{"formula": "amorphous indium zinc oxide with an atomic In:Zn ratio of 2:1", "case": "O atom (bonded to 4 In; 3.62 Å from the defect) at an O vacancy holding two H (charge +2; as one H on metal and a hydroxyl; the missing O was bonded to 1 In and 2 Zn; nearest metals Zn at 1.7 Å, In at 2.1 Å, Zn at 2.5 Å, In at 3.4 Å and In at 3.5 Å)", "xc": "DFT-r2SCAN", "remark": "such values missed their lab check; a learned potential made the glass", "quadrupole coupling C_Q of ¹⁷O [MHz]": 2.33, "field-gradient asymmetry η": 0.41}
{"formula": "amorphous In-Ga-Zn-O (In:Ga:Zn = 1:2:1)", "case": "O atom (bonded to 1 In, 2 Ga and 1 Zn; 2.86 Å from the defect) at an O vacancy holding two H (charge 0; as two H on metals; the missing O was bonded to 1 In, 1 Ga and 1 Zn; nearest metals Zn at 1.8 Å, Ga at 2.1 Å, In at 2.6 Å, Ga at 3.1 Å and Ga at 3.2 Å)", "xc": "DFT-r2SCAN", "remark": "such values missed their lab check; a learned potential made the glass", "quadrupole coupling C_Q of ¹⁷O [MHz]": 2.63, "field-gradient asymmetry η": 0.67}
{"formula": "am-In2O3", "case": "O atom (bonded to 4 In; 3.85 Å from the defect) at an O vacancy (charge +2; the missing O was bonded to 3 In; nearest metals In at 2.3 Å, In at 2.4 Å, In at 3.3 Å, In at 3.4 Å and In at 4.0 Å)", "xc": "LAK on r²SCAN geometries", "remark": "such values missed their lab check; a learned potential made the glass; includes a lasting rearrangement of the glass", "quadrupole coupling C_Q of ¹⁷O [MHz]": -2.24}
{"formula": "amorphous In-Ga-Zn-O (In:Ga:Zn = 3:2:1)", "case": "O atom (bonded to 1 In and 2 Ga; 3.73 Å from the defect) at an O vacancy holding one H (charge -1; as H on metal; the missing O was bonded to 1 In, 1 Ga and 1 Zn; nearest metals In at 1.9 Å, Ga at 2.0 Å, Zn at 2.4 Å, In at 2.5 Å and Ga at 3.0 Å)", "xc": "DFT-r2SCAN", "remark": "such values missed their lab check; a learned potential made the glass; it may ionize in a larger cell; metals trap two of the electrons, and in HSE06 such forms are almost never as stable as charge +1; includes a lasting rearrangement of the glass", "quadrupole coupling C_Q of ¹⁷O [MHz]": 5.18, "field-gradient asymmetry η": 0.18}
{"formula": "amorphous In-Ga oxide (In:Ga = 2:1)", "case": "O atom (bonded to 3 In and 1 Ga; 2.74 Å from the defect) at an O vacancy (charge 0; the missing O was bonded to 3 In and 1 Ga; nearest metals In at 2.0 Å, In at 2.1 Å, In at 2.1 Å, Ga at 2.3 Å and Ga at 4.0 Å)", "xc": "DFT-r2SCAN", "remark": "such values missed their lab check; a learned potential made the glass; it may ionize in a larger cell", "quadrupole coupling C_Q of ¹⁷O [MHz]": 2.74, "field-gradient asymmetry η": 0.81}
{"formula": "amorphous indium zinc oxide with an atomic In:Zn ratio of 1:1", "case": "O atom (bonded to 1 In and 2 Zn; to 2 In and 2 Zn without the defect; 3.00 Å from the defect) at an O vacancy (charge +2; the missing O was bonded to 1 In and 2 Zn; nearest metals Zn at 2.0 Å, Zn at 2.1 Å, In at 2.2 Å, Zn at 3.4 Å and Zn at 3.6 Å)", "xc": "HSE06 on r²SCAN geometries", "remark": "such values missed their lab check; a learned potential made the glass", "quadrupole coupling C_Q of ¹⁷O [MHz]": 4.24}
{"formula": "amorphous gallium zinc oxide with an atomic Ga:Zn ratio of 2:1", "case": "O atom (bonded to 2 Ga and 1 Zn; 2.91 Å from the defect) at interstitial H (charge -1; as H on metal; nearest metals Ga at 1.5 Å, Ga at 2.6 Å, Ga at 2.8 Å, Ga at 3.1 Å and Zn at 3.1 Å)", "xc": "HSE06 on r²SCAN geometries", "remark": "such values missed their lab check; a learned potential made the glass; usually not the lowest form at this charge; includes a lasting rearrangement of the glass", "quadrupole coupling C_Q of ¹⁷O [MHz]": 5.25}
{"formula": "amorphous In-Ga-Zn-O (In:Ga:Zn = 5:1:3)", "case": "O atom (bonded to 3 In; 2.64 Å from the defect) at an O vacancy (charge +2; the missing O was bonded to 2 In and 2 Zn; nearest metals In at 2.1 Å, Zn at 2.4 Å, In at 2.5 Å, Zn at 2.7 Å and Zn at 2.9 Å)", "xc": "DFT-r2SCAN", "remark": "such values missed their lab check; a learned potential made the glass; includes a lasting rearrangement of the glass", "quadrupole coupling C_Q of ¹⁷O [MHz]": 4.59, "field-gradient asymmetry η": 0.19}
{"formula": "amorphous In-Ga-Zn oxide (In:Ga:Zn = 1:4:1)", "case": "O atom (neighbours Ga at 1.90 Å (which has 4 O), Ga at 1.94 Å (5 O), Ga at 2.06 Å (5 O), Ga at 2.13 Å (5 O); 3.66 Å from the defect) at interstitial H (charge -1; as H on metal; nearest metals Ga at 1.6 Å, Ga at 1.6 Å, Ga at 2.5 Å, Ga at 3.1 Å and Ga at 3.3 Å)", "xc": "HSE06 on r²SCAN geometries", "remark": "such values missed their lab check; a learned potential made the glass; usually not the lowest form at this charge; includes a lasting rearrangement of the glass", "quadrupole coupling C_Q of ¹⁷O [MHz]": 3.38, "field-gradient asymmetry η": 0.65}
{"formula": "amorphous In-Ga-Zn-O (In:Ga:Zn = 2:3:1)", "case": "O atom (bonded to 1 In, 2 Ga and 1 Zn; 3.01 Å from the defect) at an O vacancy (charge 0; the missing O was bonded to 2 In and 1 Ga; nearest metals Ga at 1.5 Å, In at 1.7 Å, In at 2.5 Å, Ga at 2.8 Å and Zn at 3.1 Å)", "xc": "HSE06 on r²SCAN geometries", "remark": "such values missed their lab check; a learned potential made the glass", "quadrupole coupling C_Q of ¹⁷O [MHz]": -2.66}
{"formula": "amorphous In-Ga-Zn-O (In:Ga:Zn = 2:1:2)", "case": "O atom (bonded to 3 In and 1 Zn at 2.06 to 2.18 Å), defect-free, quenched sample 5", "xc": "DFT-r2SCAN", "remark": "such values missed their lab check; a learned potential made the glass", "quadrupole coupling C_Q of ¹⁷O [MHz]": -2.05, "field-gradient asymmetry η": 0.83}
{"formula": "amorphous In-Ga-Zn-O (In:Ga:Zn = 1:1:4)", "case": "O atom (bonded to 1 Ga and 2 Zn; 2.65 Å from the defect) at an O vacancy holding one H (charge +1; as H on metal; the missing O was bonded to 2 In and 2 Zn; nearest metals In at 1.9 Å, Zn at 2.0 Å, Zn at 2.2 Å, In at 3.0 Å and Ga at 3.0 Å)", "xc": "LAK on r²SCAN geometries", "remark": "such values missed their lab check; a learned potential made the glass", "quadrupole coupling C_Q of ¹⁷O [MHz]": 4.02}
{"formula": "amorphous gallium zinc oxide with an atomic Ga:Zn ratio of 1:1", "case": "O atom (bonded to 2 Ga and 1 Zn; 3.15 Å from the defect) at interstitial H (charge -1; as H on metal; nearest metals Zn at 1.7 Å, Zn at 1.8 Å, Ga at 3.0 Å, Ga at 3.1 Å and Ga at 3.1 Å)", "xc": "DFT-r2SCAN", "remark": "such values missed their lab check; a learned potential made the glass; usually not the lowest form at this charge", "quadrupole coupling C_Q of ¹⁷O [MHz]": 4.83, "field-gradient asymmetry η": 0.77}
{"formula": "amorphous Ga-Zn oxide (Ga:Zn = 1:5)", "case": "O atom (bonded to 1 Ga and 2 Zn; to 1 Ga and 3 Zn without the defect; 2.84 Å from the defect) at an O vacancy (charge 0; the missing O was bonded to 1 Ga and 3 Zn; nearest metals Zn at 1.6 Å, Ga at 1.6 Å, Zn at 2.4 Å, Zn at 2.4 Å and Ga at 3.2 Å)", "xc": "HSE06 on r²SCAN geometries", "remark": "such values missed their lab check; a learned potential made the glass", "quadrupole coupling C_Q of ¹⁷O [MHz]": 5.77}
{"formula": "amorphous indium zinc oxide with an atomic In:Zn ratio of 1:5", "case": "O atom (bonded to 4 Zn; 2.49 Å from the defect) at an O vacancy holding one H (charge -1; as H on metal; the missing O was bonded to 4 Zn; nearest metals Zn at 1.9 Å, Zn at 1.9 Å, Zn at 2.0 Å, Zn at 2.5 Å and In at 3.0 Å)", "xc": "DFT-r2SCAN", "remark": "such values missed their lab check; a learned potential made the glass; it may ionize in a larger cell; metals trap two of the electrons, and in HSE06 such forms are almost never as stable as charge +1", "quadrupole coupling C_Q of ¹⁷O [MHz]": 1.67, "field-gradient asymmetry η": 0.16}
{"formula": "amorphous In-Ga-Zn oxide (In:Ga:Zn = 2:1:3)", "case": "O atom (of a hydroxyl; neighbours Zn at 2.05 Å (which has 4 O), In at 2.16 Å (5 O), In at 2.51 Å (6 O); H at 0.988 Å; 0.99 Å from the defect) at two interstitial H from a split H2 (charge 0; as one H on metal and a hydroxyl; the metals nearest to either H are Zn at 1.7 Å, Zn at 1.8 Å, Zn at 2.2 Å, In at 2.6 Å and In at 2.8 Å)", "xc": "DFT-r2SCAN", "remark": "such values missed their lab check; a learned potential made the glass", "quadrupole coupling C_Q of ¹⁷O [MHz]": -4.55, "field-gradient asymmetry η": 0.44}
{"formula": "amorphous indium zinc oxide with an atomic In:Zn ratio of 1:3", "case": "O atom (bonded to 2 In and 2 Zn; 3.39 Å from the defect) at an O vacancy holding one H (charge +1; as H on metal; the missing O was bonded to 3 In and 1 Zn; nearest metals In at 2.0 Å, In at 2.3 Å, Zn at 2.6 Å, In at 2.7 Å and In at 3.6 Å)", "xc": "DFT-r2SCAN", "remark": "such values missed their lab check; a learned potential made the glass", "quadrupole coupling C_Q of ¹⁷O [MHz]": 2.61, "field-gradient asymmetry η": 0.69}
{"formula": "amorphous indium gallium oxide with an atomic In:Ga ratio of 3:1", "case": "O atom (bonded to 4 In; 3.70 Å from the defect) at an O vacancy holding two H (charge +2; as one H on metal and a hydroxyl; the missing O was bonded to 4 In; nearest metals In at 2.2 Å, In at 2.2 Å, In at 2.2 Å, In at 2.7 Å and In at 3.8 Å)", "xc": "LAK on r²SCAN geometries", "remark": "such values missed their lab check; a learned potential made the glass", "quadrupole coupling C_Q of ¹⁷O [MHz]": 1.80}
{"formula": "a-InGaZnO4 (cooling rate 3 K/ps)", "case": "O atom (bonded to 1 In, 1 Ga and 2 Zn; 3.21 Å from the defect) at an O vacancy holding one H (charge +1; as H on metal; the missing O was bonded to 1 In, 1 Ga and 1 Zn; nearest metals Ga at 1.9 Å, Zn at 1.9 Å, In at 2.2 Å, Ga at 3.5 Å and Ga at 3.5 Å)", "xc": "LAK on r²SCAN geometries", "remark": "such values missed their lab check; a learned potential made the glass", "quadrupole coupling C_Q of ¹⁷O [MHz]": 2.45}
{"formula": "amorphous In-Ga-Zn-O (In:Ga:Zn = 3:1:1)", "case": "O atom (bonded to 3 In and 1 Zn; 3.63 Å from the defect) at an O vacancy holding one H (charge -1; as H on metal; the missing O was bonded to 2 In and 2 Zn; nearest metals Zn at 1.8 Å, Zn at 1.9 Å, In at 2.1 Å, In at 2.6 Å and Zn at 3.7 Å)", "xc": "HSE06 on r²SCAN geometries", "remark": "such values missed their lab check; a learned potential made the glass; it may ionize in a larger cell; metals trap two of the electrons, and in HSE06 such forms are almost never as stable as charge +1", "quadrupole coupling C_Q of ¹⁷O [MHz]": 1.50}
{"formula": "amorphous indium zinc oxide with an atomic In:Zn ratio of 1:2", "case": "O atom (bonded to 2 In and 2 Zn; 3.08 Å from the defect) at an O vacancy (charge 0; the missing O was bonded to 4 Zn; nearest metals Zn at 1.6 Å, Zn at 1.7 Å, Zn at 1.8 Å, Zn at 2.4 Å and Zn at 3.4 Å)", "xc": "HSE06 on r²SCAN geometries", "remark": "such values missed their lab check; a learned potential made the glass", "quadrupole coupling C_Q of ¹⁷O [MHz]": -2.27}
{"formula": "am-Ga2O3", "case": "O atom (of a hydroxyl; neighbours Ga at 1.85 Å (which has 5 O), Ga at 2.01 Å (6 O); H at 1.003 Å; 1.0 Å from the defect) at interstitial H (charge -1; as a hydroxyl; nearest metals Ga at 2.4 Å, Ga at 2.5 Å, Ga at 2.7 Å, Ga at 3.3 Å and Ga at 3.3 Å)", "xc": "DFT-r2SCAN", "remark": "such values missed their lab check; a learned potential made the glass; metals trap two of the electrons; includes a lasting rearrangement of the glass; the sign means little, as η is near 1", "quadrupole coupling C_Q of ¹⁷O [MHz]": 5.27, "field-gradient asymmetry η": 0.90}
{"formula": "amorphous In-Ga-Zn-O (In:Ga:Zn = 1:3:6)", "case": "O atom (bonded to 3 Zn; 2.93 Å from the defect) at an O vacancy holding one H (charge +1; as H on metal; the missing O was bonded to 4 Zn; nearest metals Zn at 2.0 Å, Zn at 2.0 Å, Zn at 2.9 Å, Zn at 2.9 Å and Zn at 3.3 Å)", "xc": "DFT-r2SCAN", "remark": "such values missed their lab check; a learned potential made the glass", "quadrupole coupling C_Q of ¹⁷O [MHz]": 2.47, "field-gradient asymmetry η": 0.80}
{"formula": "amorphous In-Ga-Zn oxide (In:Ga:Zn = 10:1:1)", "case": "O atom (bonded to 3 In; 2.62 Å from the defect) at an O vacancy (charge +2; the missing O was bonded to 2 In and 1 Zn; nearest metals Zn at 2.2 Å, In at 2.3 Å, In at 2.9 Å, Ga at 3.0 Å and In at 3.6 Å)", "xc": "DFT-r2SCAN", "remark": "such values missed their lab check; a learned potential made the glass", "quadrupole coupling C_Q of ¹⁷O [MHz]": -4.83, "field-gradient asymmetry η": 0.72}